C2LaNaO6 (Pmc2_1) was studied in DFT-r2SCAN, where its Na root mean square displacement (1D RMSD) at 298 K equals 0.123 angstrom, its La root mean square displacement (1D RMSD) at 298 K equals 0.076 angstrom, its C root mean square displacement (1D RMSD) at 298 K equals 0.086 angstrom and its O root mean square displacement (1D RMSD) at 298 K equals 0.109 angstrom.
Electron transport in Ba2CaO6Se (Fm-3m) was studied in r2SCAN + SOC, where its maximum power factor per unit relaxation time (PF/τ) at 300 K equals 6.7 ×10¹⁰ W/(m K² s), its maximum power factor per unit relaxation time (PF/τ) at 600 K equals 19 ×10¹⁰ W/(m K² s) and its maximum power factor per unit relaxation time (PF/τ) at 900 K equals 31 ×10¹⁰ W/(m K² s).
Cu2Te4W (I-42m) was studied in DFT-HSE06, where its high-frequency dielectric constant equals 9.50, its index of refraction equals 3.08, its double refraction equals 0.208, its normal-incidence reflectance below the band gap equals 0.260 and its clamped-ion polarisability equals 34.4 Å³ per formula unit.
X2-O5Sc2Si (C2/c) was studied in DFT-r2SCAN (remark: without LO-TO splitting), where its ω_max(Γ) equals 1015 cm⁻¹.
Within r2SCAN and HSE06, BeCrNd3S7 (P6_3) (remark: signs depend on the cell's orientation) is found to have a piezoelectric stress coefficient e14 of -0.12 C/m2, a piezoelectric stress coefficient e15 of 0.23 C/m2, a piezoelectric stress coefficient e31 of 0.10 C/m2 and a piezoelectric stress coefficient e33 of -0.86 C/m2.
FeN (F-43m) was studied in PBEsol+U, where its maximum longitudinal piezoelectric stress coefficient equals 0.57 C/m2, its highest longitudinal piezoelectric charge constant d equals 3.9 pC/N, its maximum shear piezoelectric charge constant equals 6.7 pC/N, its absolute value of the hydrostatic piezoelectric modulus dh equals 0.0 pC/N, its maximum longitudinal g coefficient equals 19.7 mV m/N and its square of the maximum thickness-mode electromechanical coupling factor equals 0.6 %.
AlCdSbSe (R3m) was studied in r2SCAN+rVV10 and r2SCAN, where its max. thickness-shear k² equals 0.2 %, its maximum effective transverse piezoelectric coefficient e31,f equals 0.10 C/m2 and its maximum energy harvesting figure of merit equals 0.1 GPa.
Within r2SCAN + SOC, electron transport in PtS8Ti3 (R-3m) (remark: The undoped crystal's own electrons and holes change the coefficient by 10 μV/K or more up to 10¹⁸ per cm³ at 300 K, up to 10¹⁹ at 600 K and up to 10²⁰ at 900 K, and the second set's often at heavier doping and lower temperature too. Those values, of which some even have their sign reversed, hang on the gap, and on giving electrons and holes the same relaxation time. r2SCAN usually makes a gap too narrow. HSE06 gives these bands a gap of 0.74 eV) is found to have a maximum power factor per unit relaxation time (PF/τ) at 300 K of 22 ×10¹⁰ W/(m K² s), a maximum power factor per unit relaxation time (PF/τ) at 600 K of 55 ×10¹⁰ W/(m K² s) and a maximum power factor per unit relaxation time (PF/τ) at 900 K of 79 ×10¹⁰ W/(m K² s).
MgMnS2 (R3m) was studied in r2SCAN and HSE06 (remark: signs depend on the cell's orientation), where its piezoelectric stress coefficient e15 equals 0.15 C/m2, its piezoelectric stress coefficient e22 equals 0.19 C/m2, its piezoelectric stress coefficient e31 equals 0.13 C/m2 and its piezoelectric stress coefficient e33 equals -0.27 C/m2.
Within r2SCAN+rVV10, NaH2AsO4·H2O (P2_1/m) is found to have a Na root mean square displacement (1D RMSD) at 0 K of 0.070 angstrom, a H root mean square displacement (1D RMSD) at 0 K of 0.133 angstrom, an As root mean square displacement (1D RMSD) at 0 K of 0.042 angstrom and an O root mean square displacement (1D RMSD) at 0 K of 0.069 angstrom.
Within DFT-r2SCAN, AlCa2FO9Si2Ti (P1) is found to have a square root of the a-axis mean-square displacement of Ti at 298 K of 0.063 angstrom, a u_rms(Ti) along b at 298 K of 0.061 angstrom, a r.m.s. amplitude of thermal vibration of Ti along the c-axis at T = 298 K of 0.058 angstrom, a square root of the a-axis mean-square displacement of Si at 298 K of 0.057 angstrom, a u_rms(Si) along b at 298 K of 0.055 angstrom and a r.m.s. amplitude of thermal vibration of Si along the c-axis at T = 298 K of 0.065 angstrom.
Ba3Al2P4 (C2/c) was studied in r2SCAN + SOC, where its thermopower S (undoped, T = 900 K) equals -66 uV/K.